Calculated properties

[GGA-PBEsol] hexagonal titanium cobalt selenide (Ti6CoSe2) [P-62m, hexagonal] (remark: without LO-TO splitting): highest Γ-point phonon frequency = 319 cm⁻¹
[GGA-PBEsol] orthorhombic copper molybdenum oxide (CuMoO4) [Cmcm, orthorhombic] (remark: without LO-TO splitting): highest Γ-point phonon frequency = 948 cm⁻¹
[GGA-PBEsol] trigonal CdPb2STe2 [P-3m1, trigonal] (remark: without LO-TO splitting): highest Γ-point phonon frequency = 186 cm⁻¹
[GGA-PBEsol] tetragonal NiCaPN [P4/nmm, tetragonal] (remark: without LO-TO splitting): highest Γ-point phonon frequency = 969 cm⁻¹
[GGA-PBEsol] orthorhombic Mo-Ag compound Mo3Ag [Cmmm, orthorhombic] (remark: without LO-TO splitting): highest Γ-point phonon frequency = 254 cm⁻¹
[GGA-PBEsol] tetragonal Zr-Ti-In compound Zr4TiIn5 [P4/mmm, tetragonal] (remark: without LO-TO splitting): highest Γ-point phonon frequency = 219 cm⁻¹
[GGA-PBEsol] tetragonal Mo-Cr compound Mo8Cr [I4/mmm, tetragonal] (remark: without LO-TO splitting): highest Γ-point phonon frequency = 265 cm⁻¹
[PET-OMAD-S (machine-learned potential)] rhombohedral lithium gold hydride (LiAuH2) [R-3m, rhombohedral] (remark: without LO-TO splitting): highest Γ-point phonon frequency = 2027 cm⁻¹
[PET-OMAD-S (machine-learned potential)] trigonal scandium aluminum silicide (ScAl2Si2) [P-3m1, trigonal] (remark: without LO-TO splitting): highest Γ-point phonon frequency = 396 cm⁻¹
[Stillinger-Weber (force field)] monoclinic cadmium mercury zinc selenide (CdHgZnSe3) [Cm, monoclinic] (remark: without LO-TO splitting): highest Γ-point phonon frequency = 309 cm⁻¹
[MACE-MPA-0 (machine-learned potential)] CoNi2B [Cmcm] (remark: without LO-TO splitting): highest Γ-point phonon frequency = 555 cm⁻¹
[GGA-PBEsol] tetragonal Ba-La-Rh compound Ba2LaRh [P4/nmm, tetragonal] (remark: without LO-TO splitting): highest Γ-point phonon frequency = 111 cm⁻¹
[PET-MAD-S 1.6 (machine-learned potential)] orthorhombic palladium platinum germanide (Pd2PtGe2) [Cmc21, orthorhombic] (remark: without LO-TO splitting): highest Γ-point phonon frequency = 218 cm⁻¹
[PET-MAD-S 1.6 (machine-learned potential)] tetragonal CdPb4S3Se2 [I4mm, tetragonal] (remark: without LO-TO splitting): highest Γ-point phonon frequency = 223 cm⁻¹
[SevenNet-l3i5 (machine-learned potential)] orthorhombic Zr-Zn-In compound Zr6Zn5In [Immm, orthorhombic] (remark: without LO-TO splitting): highest Γ-point phonon frequency = 189 cm⁻¹
[GGA-PBEsol] tetragonal palladium copper antimonide (Pd5Cu2Sb) [I4/mmm, tetragonal] (remark: without LO-TO splitting): highest Γ-point phonon frequency = 232 cm⁻¹
[MACE-MPA-0 (machine-learned potential)] Sc2RuSn [P4/mmm] (remark: without LO-TO splitting): highest Γ-point phonon frequency = 234 cm⁻¹
[MACE-MPA-0 (machine-learned potential)] orthorhombic Pt-Pd-Sn compound PtPd8Sn2 [Immm, orthorhombic] (remark: without LO-TO splitting): highest Γ-point phonon frequency = 189 cm⁻¹
[GGA-PBEsol] tetragonal Mg-Cu-Zn compound Mg4CuZn [I422, tetragonal] (remark: without LO-TO splitting): highest Γ-point phonon frequency = 262 cm⁻¹
[PET-OMAD-S (machine-learned potential)] orthorhombic La4As2TeS [Imma, orthorhombic] (remark: without LO-TO splitting): highest Γ-point phonon frequency = 203 cm⁻¹
[GGA-PBEsol] NiTaO4 [I41md] (remark: without LO-TO splitting): highest Γ-point phonon frequency = 829 cm⁻¹
[SevenNet-l3i5 (machine-learned potential)] rhombohedral potassium platinum fluoride (KPtF6) [R-3m, rhombohedral] (remark: without LO-TO splitting): highest Γ-point phonon frequency = 554 cm⁻¹
[GGA-PBEsol] trigonal NiSiP2 [P3m1, trigonal] (remark: without LO-TO splitting): highest Γ-point phonon frequency = 540 cm⁻¹
[GGA-PBEsol] LaZnAsN [P63mc] (remark: without LO-TO splitting): highest Γ-point phonon frequency = 501 cm⁻¹
[PET-OMat-S (machine-learned potential)] BaCa4Te5 [C2/m] (remark: without LO-TO splitting): highest Γ-point phonon frequency = 188 cm⁻¹
[EAM (force field)] monoclinic Ag-Cu compound Ag2Cu7 [C2/m, monoclinic] (remark: without LO-TO splitting): highest Γ-point phonon frequency = 258 cm⁻¹
[EAM (force field)] CoPt2Ni3 [Cm] (remark: without LO-TO splitting): highest Γ-point phonon frequency = 281 cm⁻¹
[GGA-PBEsol] tetragonal Ag-Zn compound AgZn4 [I4/m, tetragonal] (remark: without LO-TO splitting): highest Γ-point phonon frequency = 175 cm⁻¹
[PET-OMat-S (machine-learned potential)] Sc4IrCo2 [R-3m] (remark: without LO-TO splitting): highest Γ-point phonon frequency = 266 cm⁻¹
[GGA-PBEsol] orthorhombic Ba-Co-Ga compound BaCo2Ga5 [Immm, orthorhombic] (remark: without LO-TO splitting): highest Γ-point phonon frequency = 326 cm⁻¹
[MACE-MPA-0 (machine-learned potential)] tetragonal Ti-Ir-Co compound Ti3IrCo2 [P4/mmm, tetragonal] (remark: doubtful: it relaxed to a cell whose proportions differ from the given one's by over 8%; without LO-TO splitting): highest Γ-point phonon frequency = 275 cm⁻¹
[MACE-MPA-0 (machine-learned potential)] Co2Cu5 [I4/mmm] (remark: without LO-TO splitting): highest Γ-point phonon frequency = 232 cm⁻¹